DFT results

Formula, Symmetry, Functional, Result
Ra3GaO5, I4/mcm, DFT-r2SCAN, states at Fermi level with spin-orbit coupling 0.57 per eV per atom
La6Co13Sn, #140, DFT-r2SCAN, theoretical band gap 0.00 eV
LiLaGe2, #62, DFT-r2SCAN, permittivity at 633 nm (ε1) 12; permittivity at 633 nm (ε2) 16
Tl3U2PuS6, #12, DFT-HSE06, theoretical band gap 0.92 eV
SrPb3Br8, #166, r2SCAN shifted to the HSE06 gap+SOC, refractive index at long wavelengths 2.12; electronic permittivity 4.48; refractive index at 589 nm 2.23; birefringence at long wavelengths 0.103; birefringence at 589 nm 0.121; Abbe number 12
RbPdNp2S4, #63, DFT-r2SCAN, plasma frequency 0.74 eV; rms Fermi velocity 1.59 ×10⁵ m/s; resistivity times mean free path 159 ×10⁻¹⁶ Ω m²; lowest plasma frequency 0.21 eV; highest plasma frequency 0.93 eV; resistivity times mean free path along best axis 111 ×10⁻¹⁶ Ω m²
beta-Cu2P2O7, -, DFT-r2SCAN, "electrons per atom (filled shells, Cu 3d) 9.2; band centre from the valence band top (filled shells, Cu 3d) -1.78 eV; electrons per atom (filled shells, P 3p) 1.1; band centre from the valence band top (filled shells, P 3p) -6.36 eV; electrons per atom (filled shells, O 2p) 5.1; band centre from the valence band top (filled shells, O 2p) -3.90 eV"
Er(SeO3)F, #14, r2SCAN shifted to the HSE06 gap, refractive index at long wavelengths 1.85; electronic permittivity 3.42; refractive index at 589 nm 1.88; birefringence at long wavelengths 0.154; birefringence at 589 nm 0.163; Abbe number 45